Calculated properties

| formula | space group | method | result |
|---|---|---|---|
| Bi4Sr12PN3 | Im-3m, no. 229 | r2SCAN+rVV10 | EFG tensor eigenvalue V_zz for Bi -8.75 ×10²¹ V/m²; asymmetry parameter of the electric field gradient at Bi 0.00; magnitude of e²qQ/h at the Bi site 89.3 MHz; highest Bi NQR frequency 14.9 MHz; EFG tensor eigenvalue V_zz for P 0.00 ×10²¹ V/m²; EFG tensor eigenvalue V_zz for N -1.76 ×10²¹ V/m² |
| BiSn2Y6Se3 | C2/m, no. 12 | r2SCAN+rVV10 | Fermi-level density of states 0.22 per eV per atom |
| Ca4SiP | I41/amd, no. 141 | r²SCAN | T_vis of a 10 nm film 58 %; width of the hyperbolic frequency range 0.00 eV; ⟨ε_2^inter⟩ (800–2500 nm) 0.53 |
| Al2Ca5Sb6 | Pbam, no. 55 | r2SCAN+rVV10 | electron DOS effective mass 0.84 mₑ; effective DOS N_c (T = 300 K) 1.9e+19 per cm³; energy offset of the second conduction band from the first 0.00 eV; hole effective mass m_p* 0.44 mₑ; valence band DOS mass 1.5 mₑ; effective DOS N_v (T = 300 K) 4.6e+19 per cm³ |